Calculated properties

Within r2SCAN on r2SCAN+rVV10 geometries, a C atom (in C2H6Si; bonded to 3 H and Si; C-Si 1.86 Å) of the adsorbed product of the step O-H* + O-SiMe2(NMe2)* → (O)2SiMe2* + HNMe2 (earlier: SiMe2(NMe2)2 binds at O-H and loses NMe2 as HNMe2) on a-InGaZnO4 (6.9 OH/nm²) (coverage 0.86 per nm²) (remark: one small patch, and a learned potential made the glass; the surface is metastable, as it has a lower form; the product may have lower forms) is found to have a C Bader charge (ground state) of -0.69 e, a Q_Bader of C (final state, incl. core-hole charge) of -1.38 e and a number of electrons gained by the adsorbate on core-hole formation from Bader analysis, which overestimates the charge transfer of 0.12.

Within transition-state theory on optB88-vdW//r2SCAN+rVV10, the reaction Ru(EtCp)(dmpd) → C14H19Ru* + H* (by C-H scission, on the surface's metal atoms; Ru(EtCp)(dmpd) = (2,4-dimethylpentadienyl)(ethylcyclopentadienyl)ruthenium) on bare TiN(100) (1.16 nm² cell, gas at 10 Pa) (remark: r2SCAN+rVV10 missed its lab check on sticking probabilities; assumes that the H is carried off; its electronic state is in doubt) is found to have a log10 of the net rate per site in s⁻¹ at 150 °C, ignoring competing reactions of -6.4, a log10 of the net rate per site in s⁻¹ at 250 °C, ignoring competing reactions of -5.3, a log10 of the net rate per site in s⁻¹ at 350 °C, ignoring competing reactions of -4.7 and a log10 of the net rate per site in s⁻¹ at 450 °C, ignoring competing reactions of -4.1.

Within r2SCAN ΔSCF on r2SCAN+rVV10 geometries, a C atom (bonded to 3 H and O) of intact adsorbed SiMe3(OMe) on (111)-oriented CoSi2 with a bare surface ending in the atomic planes Si, Co, Si (coverage 0.91 per nm²) (remark: not checked against measurements) is found to have a core-level C 1s binding-energy shift (relative to C bonded to 3 H and O in gaseous SiMe3(OMe), after adding the adsorbate-free surface's work function) of -0.48 eV, an initial-state part of the C 1s shift (relative to C bonded to 3 H and O in gaseous SiMe3(OMe), after adding the adsorbate-free surface's work function) of 1.87 eV and a final-state (screening) part of the C 1s shift (relative to C bonded to 3 H and O in gaseous SiMe3(OMe), after adding the adsorbate-free surface's work function) of -2.35 eV.

Within LC-ωPBE-D3(BJ)/SMD//B3LYP-D4, the aqueous HO2⁻ etch step that breaks the Sn-O bond of the SnO2 model cluster Sn(OH)3-OSn(OH)3 but not the etchant's O-O bond (3 further explicit waters, etchant at 1 mol/L, a path on which the metal first binds the new group) (remark: this method missed its lab check; includes the metal's uptake of water; the metal may hold too few waters; forms with a further bridge, which can be much lower, were left out) is found to have a Gibbs free energy of association of the separated reactants into the reactant complex at 25 °C of -101.6 kJ/mol, a Gibbs free energy of the first transition state (Sn-O bond formation) relative to the separated reactants at 25 °C of -100.5 kJ/mol, a ΔG for forming the first intermediate, with the bond unbroken and a new non-water ligand on the metal, from the separate reactants at 25 °C of -111.4 kJ/mol, a TS2 free energy vs. free reactants (2 H transfers, 25 °C) of -94.0 kJ/mol, a Gibbs free energy of the second intermediate (bond intact, new non-water ligand on the metal) relative to the separated reactants at 25 °C of -113.9 kJ/mol and a Gibbs free energy of TS3 (Sn-O bond cleavage) relative to the separated reactants at 25 °C of -77.0 kJ/mol.

hexagonal 4H-CaGeO3 (stress-free, space group P31c) was studied in r2SCAN+rVV10 (remark: not checked against measurements; the 4H hexagonal cell's phonons weren't tested), where its average Ca bond length equals 2.399 angstrom, its effective coordination number (ECN) of calcium equals 6.4, its average Ge bond length equals 1.902 angstrom and its effective coordination number (ECN) of germanium equals 6.

Within DFT-r2SCAN, cubic SiC (3C, F-43m) doped with 7.6×10²⁰ cm⁻³ Ga (1.56% of the C sites) (periodic array of neutral dopants, at the undoped r2SCAN lattice, no spin-orbit coupling) (remark: not checked against measurements) is found to have a computed mean energy of the lowest majority-spin impurity band in the gap (above the valence band edge) of 0.69 eV, a computed bottom of the lowest majority-spin impurity band in the gap (above the valence band edge) of 0.51 eV, a computed top of the lowest majority-spin impurity band in the gap (above the valence band edge) of 1.14 eV, a filling fraction of the lowest in-gap impurity band in the majority spin channel of 100 %, a share on Ga of the lowest majority-spin impurity band in the gap of 30 % and a share on Ga's neighbors of the lowest majority-spin impurity band in the gap of 25 %.

an O vacancy near the Al2O3/4H-SiC(0001) interface (2.2 Å into the amorphous Al2O3 from interface 2, the C face, (000-1), of 4H-SiC against Al2O3, at a site bonded to 3 Al) was studied in DFT-HSE06 (remark: one site in one model), where its M_tot (spin) for charge state +1 equals 1 μ_B, its minimum Al–Al distance across the vacancy (q = +1) equals 2.95 angstrom and its Hirshfeld spin on the main spin-bearing atom, Al, q = +1 equals 0.31 μ_B.

Within r2SCAN+rVV10, a slab model of the orthorhombic Pca21 HfO2 (111) surface (free-standing, 2 cation layers) (polar axis c, with 1 × (OH⁻ added on the positive face and H⁺ added on the negative face) per 45 Å² cell) (remark: not checked against measurements) is found to have a percentage change from bulk in the separation of cation layers 1 and 2 (labelled from the positively polarised face) of 0.0 %.

The etch step *OH + *OH → *O + H2O(g) (H2O forming from OH and a neighbouring OH; once the site has reacted with 2 HF) on clean TiO2-terminated (001) surface of tetragonal SrTiO3 (1.21 nm² cell) was studied in r2SCAN+rVV10 (remark: not checked against measurements; the initial surface may have a lower form), where its E_a equals 0.89 eV, its E_a,rev (from the adsorbed products) equals 0.11 eV and its effective barrier including desorption, defined as the largest rise from any state to a later state equals 1.33 eV.

Within PBE0-D3(BJ), the gas-phase reaction BiMe2(NEtMe) → BiMe2 + NEtMe is found to have a reactant Bi-N distance to the leaving group of 2.181 angstrom, a total Wiberg-Mayer bond index to the leaving ligand of 0.80, a relaxed stretching force constant of the bond being broken of 195 N/m, a net Bader charge on the leaving group in the reactant of -0.48 e and a vertical bond dissociation energy, electronic energy only of 191 kJ/mol.

Al/Ni-terminated NiAl(110) with adsorbed CH2CCHCC was studied in r2SCAN+rVV10//rev-vdW-DF2 (remark: the same calculation in rev-vdW-DF2 missed its lab check), where its formation energy relative to CH4(g) and H2(g) equals 7.44 eV.

Within transition-state theory on r2SCAN+rVV10, the reaction O-H* + HfCp2Cl2 → O-Hf(C5H5)2Cl* + HCl (HfCp2Cl2 = dichlorobis(cyclopentadienyl)hafnium) on a-TiO2 (4.1 OH/nm²) (1.46 nm² cell, gas at 10 Pa) (remark: not checked against measurements; one patch of a glass that a learned potential made) is found to have an E_A (Arrhenius) for volatile product desorption at 250 °C of 0.57 eV, a log10(A_des / s⁻¹) for the gaseous product at 250 °C of 15.3 and a log10 of the first-order rate constant for desorption of the gaseous product in s⁻¹ at 250 °C of 9.8.

the reaction TaH2Cp2* → TaH2(Cp)* + (Cp)* on Si-terminated TaSi2(10-12) was studied in r2SCAN+rVV10//rev-vdW-DF2 (remark: the same calculation in rev-vdW-DF2 missed its lab check; the barrier may be far too high, as the path may not begin at the reactant's lowest pose), where its activation energy from the adsorbed reactant equals 1.41 eV.

The band of the N-H stretch of weakly hydrogen-bonded NH bonded to two Si (one mode per cell) at the reacting site before the step N-MoF5* + NH3 → N-MoF4(NH2)* + HF (earlier: MoF6 binds at N-H and loses F as HF; one surface proton had also moved) on (0001) surface of β-Si3N4 bearing 6.0 NH2 and 6.0 NH per square nanometer (1.5 nm² cell) was studied in r2SCAN+rVV10 (remark: not checked against measurements), where its out-of-plane IR intensity per cell equals 13 km/mol.

Ta on Ga's site in wurtzite GaN (space group P63mc) (charge +2) was studied in DFT-HSE06 (remark: from a small supercell, whose images affect the defect strongly), where its nearest-neighbor Ta–N distance (4 N atoms) equals 1.94 angstrom and its Ta–N bond-stretching force constant (4 nearest N neighbours) equals 19.4 eV/Å².

solid C13H36Si4 (SMILES C[Si](C)(C)C([Si](C)(C)C)([Si](C)(C)C)[Si](C)(C)C) (molecular crystal, space group P213, 4 formula units per primitive cell) was studied in rev-vdW-DF2 (remark: this method missed its lab check on differences between like compounds; melting and decomposition are ignored; this functional's sublimation energies depend on the pseudopotentials), where its decimal logarithm of the saturated vapour pressure in Pa at 25 °C equals -2.7, its decimal logarithm of the saturated vapour pressure in Pa at 75 °C equals -0.1, its decimal logarithm of the saturated vapour pressure in Pa at 125 °C equals 1.8, its decimal logarithm of the saturated vapour pressure in Pa at 175 °C equals 3.3 and its temperature for a sublimation pressure of 1 Torr equals 408 K.